Simulation summary

- ScInO3 (space group R-3): r²SCAN (remark: without LO-TO splitting) highest Γ-point phonon frequency 632 1/cm
- NiPt5Fe2 (space group I4/mmm), under biaxial strain of -2.4% in the (001) plane: MACE-MPA-0 (machine-learned potential) (remark: without LO-TO splitting) highest Γ-point phonon frequency 237 1/cm
- ZrTa2NbSi2 (space group Cm): WC calculated band gap Eg 0.00 eV
- quaternary Heusler MnCoNiSn, under biaxial strain of +1% in the (001) plane: GGA-PBEsol lowest zone-center optical phonon frequency (negative if imaginary) 177.5 1/cm